Computed values

When a 6-atom Zn cluster on monolayer WS2 (lowest flat-lying form) is calculated with r2SCAN+rVV10, the minimum Zn-Zn interatomic distance in the cluster is 2.54 Å, the shortest bond length to surface S is 2.99 Å, the cluster net charge from Bader analysis is 0.51 e, the m<sub>s</sub> of the cluster (Hirshfeld, net) is 0.0 μB and the adhesion energy from a single-point free-cluster reference at the supported geometry (positive if bound) is 1.79 eV.
We ran HSE06-D3(BJ)//r2SCAN+rVV10 on the reaction N-SiHCl2* + NH2 → N-SiHCl(NH2)* + Cl (ligand's substitution by a radical; following N-H* + SiHCl3 → N-SiHCl2* + HCl; the grafted Si is bonded to one NH of the surface) on β-Si<sub>3</sub>N<sub>4</sub>(0001) surface with 6.0 NH<sub>2</sub>/nm² and 6.0 NH/nm² (surface cell area 1.50 nm²) (remark: not checked against measurements; a barrierless path may exist; a higher saddle may lie on the way; a lower path may exist; its electronic state is in doubt) and found that its activation energy of the reverse reaction starting from the adsorbed products is 0.66 eV and its overall reaction barrier, maximum energy rise from any state to a subsequent state, including product desorption is 0.65 eV.
When the HCl* to Cl* + H* step over Si-terminated NiSi<sub>2</sub>(111) pre-covered by Ni at 15.6 per nm² (1.15 nm² surface supercell) is calculated with r2SCAN+rVV10//rev-vdW-DF2 (remark: the same calculation in rev-vdW-DF2 missed its lab check on clean surfaces' barriers), the energy barrier for the surface reaction from the adsorbed initial state is 0.09 eV, the reverse barrier height, E<sub>b</sub>,rev, from products at infinite separation on the surface is 0.70 eV and the E<sub>TS</sub> − E(gas-phase reactant) is -0.42 eV.
We ran transition-state theory on RPBE//r2SCAN+rVV10 on the reaction O-Mn(iPr-amd)* + H2O → O-Mn(OH)* + HiPr-amd (co-reactant's ligand exchange; following O-H* + Mn(iPr-amd)2 → O-Mn(iPr-amd)* + HiPr-amd; the grafted Mn is bonded to one O and one OH of the surface; iPr-amd = N,N'-diisopropylacetamidinato) on hydroxylated (101) surface of α-cristobalite SiO<sub>2</sub>, 4.9 OH nm⁻², all single silanols (surface cell area 1.63 nm²) (remark: r2SCAN+rVV10 missed its lab check on barriers; a higher saddle may lie on the way; a lower path may exist; the saddle may be that of another motion) and found that its log10 of the rate in s⁻¹ per unoccupied site for gas-phase reactant at 1 Torr crossing the barrier at 100 °C is 2.2, its log10 of the rate in s⁻¹ per unoccupied site for gas-phase reactant at 1 Torr crossing the barrier at 200 °C is 2.5, its log10 of the rate in s⁻¹ per unoccupied site for gas-phase reactant at 1 Torr crossing the barrier at 300 °C is 2.6, its log10 of the rate in s⁻¹ per unoccupied site for gas-phase reactant at 1 Torr crossing the barrier at 400 °C is 2.8, its log10 of the rate constant in s⁻¹ from the adsorbed state at 100 °C is 10.0 and its log10 of the rate constant in s⁻¹ from the adsorbed state at 200 °C is 11.0.
When the Ir(111)/Si-terminated 3C-SiC(111) coincidence interface containing Mn (0.77 nm² of interface per solute atom, surface cell ratio 4:3, relative rotation 30°, residual SiC strain 1.9% / 1.9%) is calculated with r²SCAN (remark: not checked against measurements; an idealized interface, with no sites tried inside the SiC), the energy change on moving the solute from a substitutional site in bulk Ir to the most stable segregation site is -0.39 eV.
We ran RPBE//rev-vdW-DF2 on splitting of chemisorbed AlH<sub>2</sub>I into adsorbed AlH<sub>2</sub> and an iodine adatom on Al-terminated NiAl(100) (remark: this method puts whole depositions too far uphill) and found that its energy of reaction with all species adsorbed separately is -0.43 eV.
We ran r2SCAN with semicore states on an O atom (bonded to 4 In at 2.17 to 2.32 Å) in amorphous In<sub>2</sub>O<sub>3</sub> (a-In<sub>2</sub>O<sub>3</sub>) (no defects, quench #5) (remark: such values missed their lab check; a learned potential made the glass) and found that its oxygen-17 quadrupolar coupling C_Q is 1.86 MHz.
We ran BEEF-vdW on rev-vdW-DF2 geometries on an ordered monolayer of the alkene C14H12 (Ge-H* + R-CH=CH2 → Ge-CH2CH2R*, R = biphenyl-4-yl) on Ge(100)-(2×1), with one H on each dimer atom (3.13 molecules per nm², 2 per cell) (remark: not checked against measurements) and found that its average reaction energy per adsorbate (uncoated surface and gas as reference, negative = favourable) is -1.53 eV.
When Co substituting for Ga in monoclinic Ga<sub>2</sub>O<sub>3</sub> (at the Ga site with 6 O neighbors (average distance 2.00 Å), spin moment 2 μB in the 0 charge state and 3 μB in the -1 charge state, with the 0 charge state in a metastable structure) is calculated with r2SCAN + one-dimensional multiphonon theory with HSE06 coupling (remark: a lower electronic state was found; the host also self-traps holes; from an extrapolated curve; other routes probably dominate; such values missed their lab check badly, and real capture can be far faster), the hole capture cross section by direct multiphonon emission at room temperature for the defect in charge state -1 is 3.6e-16 cm².
We ran r2SCAN+rVV10//rev-vdW-DF2 on the dissociation of adsorbed MoOCl<sub>4</sub> into adsorbed MoCl<sub>4</sub> and O on the H-covered, Si-terminated Mo<sub>3</sub>Si(110) surface (14.8 H nm⁻²) (1.35 nm² surface supercell) (remark: the same calculation in rev-vdW-DF2 missed its lab check on clean surfaces' barriers; the layer rearranges into a higher form than its reference, and a lower one may exist; it may split as it lands; the saddle has no imaginary mode on a rigid slab; the saddle is mainly another motion than the bond's breaking) and found that its energy barrier for the surface reaction from the adsorbed initial state is 0.81 eV.
We ran ωB97M(2) with measured sublimation enthalpies and rev-vdW-DF2's formation energy of the solid on the reaction 1/2 [ScCl3]2(g) + 5/2 SiH2Cl2(g) → ScSi(s) + 3/2 SiHCl3(g) + 7/2 HCl(g) (remark: the same calculation in ωB97M-V missed its lab check) and found that its reaction enthalpy at 298 K is 3.60 eV.
When a Zn atom (neighbours O at 1.93, 1.93 and 2.00 Å; H at 1.75 Å; nearest metal Ga at 2.85 Å; 1.75 Å from the defect) at an O vacancy holding one H (charge 0; as H on metal; the missing O was bonded to 3 In; nearest metals In at 1.8 Å, In at 2.0 Å, In at 2.2 Å, Zn at 3.1 Å and Zn at 3.3 Å) in amorphous InGaZnO4 of low density (4.75 g/cm³) is calculated with HSE06 on r2SCAN geometries (remark: not checked against measurements; a learned potential made the glass; it may ionize in a larger cell; the isotropic part lacks core polarization; this form is never the stable one in HSE06), the ⁶⁷Zn Fermi contact coupling constant is 59.5 MHz, the ⁶⁷Zn hyperfine principal value (smallest in magnitude) is 55.2 MHz, the ⁶⁷Zn hyperfine coupling A<sub>yy</sub> (intermediate-magnitude principal value) is 55.3 MHz and the zinc-67 principal hyperfine parameter A of largest magnitude is 67.9 MHz.
When a N vacancy next to Ga substituting for Al in wurtzite AlN (P6<sub>3</sub>mc) (charge -2, spin 1/2, about Cs symmetry, nucleus: Al with 3 N at 1.99 to 2.01 Å, with the most spin) is calculated with r2SCAN on HSE06 geometries (remark: the isotropic part lacks core polarization), the ²⁷Al isotropic hyperfine coupling constant is 119 MHz and the b(²⁷Al) = (A<sub>∥</sub> − A<sub>iso</sub>)/2 is 12.5 MHz.
When N substituting for O next to Mg substituting for Al in alpha-Al<sub>2</sub>O<sub>3</sub> (+1 charge state, S = 1/2, symmetry close to C1) is calculated with r2SCAN on HSE06 geometries, the total aluminum spin population is 0.01 electrons, the total magnesium spin population is 0.01 electrons, the total nitrogen spin population is 0.72 electrons and the total oxygen spin population is 0.26 electrons.
When C substituting for In in InAl<sub>3</sub>As<sub>4</sub> (P-43m) (atomically ordered alloy) is calculated with r²SCAN, the Bader charge on C for defect charge state q = +1 is -0.81 e, the Bader charge on C for defect charge state q = 0 is -0.66 e and the Bader charge on C for defect charge state q = -1 is -0.54 e.
We ran rev-vdW-DF2 on CH<sub>3</sub>CH<sub>2</sub>O(ads) on Pt(111) and found that its net atoms-in-molecules (AIM) charge of the adsorbate is -0.33 e, its ΔΦ (after minus before adsorption) at one adsorbate per 1.29 nm² is -0.66 eV and its largest harmonic frequency of the adsorbed species is 3013 cm^-1.